{"formula": "HfNAt", "sg": "Pmmn", "xc": "r²SCAN+rVV10", "electron band mass [m0]": 0.43}
{"formula": "AgSr2SbO6", "sg": "P2_1/c", "xc": "r2SCAN meta-GGA", "electron band mass [m0]": 3.10}
{"formula": "Ca3Si2As4", "sg": "C2/c", "xc": "r2SCAN meta-GGA", "electron band mass [m0]": 0.44}
{"formula": "Sn2PtNiZr2", "sg": "Pm", "xc": "r2SCAN meta-GGA", "electron band mass [m0]": 0.80}
{"formula": "AlN2H6Br3", "sg": "C2/m", "xc": "r²SCAN+rVV10", "electron band mass [m0]": 0.39}
{"formula": "MgSr2N2", "sg": "Ibam", "xc": "r2SCAN meta-GGA", "electron band mass [m0]": 0.47}
{"formula": "Hg3CdS4", "sg": "I-42m", "xc": "r²SCAN+rVV10", "electron band mass [m0]": 0.04}
{"formula": "YLaBr6", "sg": "C2/m", "xc": "r²SCAN+rVV10", "electron band mass [m0]": 1.80}
{"formula": "YK2IO6", "sg": "Fm-3m", "xc": "r2SCAN meta-GGA", "electron band mass [m0]": 0.57}
{"formula": "C17H15NO", "sg": "P-1", "xc": "r²SCAN+rVV10", "electron band mass [m0]": 4.50}
{"formula": "C16H17ClN4OS", "sg": "P-1", "xc": "r²SCAN+rVV10", "electron band mass [m0]": 9.60}
{"formula": "MnBi2Se4", "sg": "C2/m", "xc": "r²SCAN+rVV10", "electron band mass [m0]": 0.32}
{"formula": "ScPaGeO6", "sg": "P-31c", "xc": "r2SCAN meta-GGA", "electron band mass [m0]": 32.00}
{"formula": "Np2ScTl3Te6", "sg": "C2/m", "xc": "r²SCAN+rVV10", "electron band mass [m0]": 1.20}
{"formula": "SnTlLiTe2", "sg": "C2/m", "xc": "r²SCAN+rVV10", "electron band mass [m0]": 0.25}
{"formula": "RbPrBeF6", "sg": "P21/m", "xc": "r2SCAN meta-GGA", "electron band mass [m0]": 0.90}
{"formula": "Pb2CdB2O6", "sg": "C2/m", "xc": "r2SCAN meta-GGA", "electron band mass [m0]": 0.54}
{"formula": "WCsH2F8", "sg": "P-1", "xc": "r²SCAN+U", "electron band mass [m0]": 34.00}
{"formula": "Nb2Tl4O7", "sg": "P-3m1", "xc": "r²SCAN+rVV10", "electron band mass [m0]": 0.46}
{"formula": "Ba2NBr", "sg": "R-3m", "xc": "r²SCAN+rVV10", "electron band mass [m0]": 0.57}
{"formula": "Cs2Ag3CeF12", "sg": "C2", "xc": "r2SCAN meta-GGA", "electron band mass [m0]": 5.10}
{"formula": "Cu2AsPO7", "sg": "Cm", "xc": "r2SCAN meta-GGA", "electron band mass [m0]": 6.00}
{"formula": "Na2Y2SnS6", "sg": "C2/m", "xc": "r2SCAN meta-GGA", "electron band mass [m0]": 0.73}
{"formula": "K2SeBr2F4", "sg": "I4/mmm", "xc": "r2SCAN meta-GGA", "electron band mass [m0]": 0.47}
{"formula": "Rh3Tl2LiF12", "sg": "R-3m", "xc": "r2SCAN meta-GGA", "electron band mass [m0]": 7.20}
{"formula": "Mn3Ti(PO4)4", "sg": "Pm", "xc": "r²SCAN+U", "electron band mass [m0]": 1.80}
{"formula": "SnCs2Te4", "sg": "Pnma", "xc": "r²SCAN+rVV10", "electron band mass [m0]": 0.70}
{"formula": "Tl2TbYS4", "sg": "P2/m", "xc": "r²SCAN+rVV10", "electron band mass [m0]": 1.00}
{"formula": "CsCrVCl6", "sg": "P312", "xc": "r²SCAN+U+rVV10", "electron band mass [m0]": 21.00}
{"formula": "NpTl3O6", "sg": "Fm-3m", "xc": "r2SCAN meta-GGA", "electron band mass [m0]": 17.00}
{"formula": "MnKBr3", "sg": "Pnma", "xc": "r²SCAN+U+rVV10", "electron band mass [m0]": 1.70}
{"formula": "TiNpNaO5", "sg": "C2/c", "xc": "r2SCAN meta-GGA", "electron band mass [m0]": 4.20}